DFT results

SrPd2Ga3(10-10) (P6/mmm)
functional: r2SCAN
remark: on the SrGa side of (10−10), S next to Sr, H to Ga and Sr
final-state energy for H2S dissociation onto adjacent sites (r2SCAN): -1.82 eV

PrPd2Al (Pnma), (101) surface
functional: r2SCAN
remark: on (101), S next to Al and Pr, H to Pd and Pr
final-state energy for H2S dissociation onto adjacent sites (r2SCAN): -2.00 eV

Ni7Pt5(13-1) (P2)
functional: r2SCAN
remark: on the second side of (13−1), S next to Ni and Pt, H to Pt
final-state energy for H2S dissociation onto adjacent sites (r2SCAN): -1.78 eV

Mn3Pd5(221) (Cmmm)
functional: r2SCAN
remark: on (221), next to Mn and Pd
final-state energy for H2S dissociation onto adjacent sites (r2SCAN): -1.40 eV

TmPdGa5(112) (P4/mmm)
functional: r2SCAN
remark: on (112), nearest to Ga
final-state energy for H2S dissociation onto adjacent sites (r2SCAN): -1.19 eV

TmNiIn4 (Cmcm), (112) surface
functional: r2SCAN
remark: on (112), S next to Ni and Tm, H to In and Tm
final-state energy for H2S dissociation onto adjacent sites (r2SCAN): -1.51 eV

La2Pt6Al(10-10) (P-3m1)
functional: r2SCAN
remark: on (10−10), S next to La and Pt, H to Pt
final-state energy for H2S dissociation onto adjacent sites (r2SCAN): -2.68 eV